Computed values

Al3Ag4Mg (C2/m, monoclinic) by DFT (r2SCAN) → mean Bader basin volume (Mg) 6.0 Å³, mean Bader basin volume (Ag) 22.9 Å³, mean Bader basin volume (Al) 12.4 Å³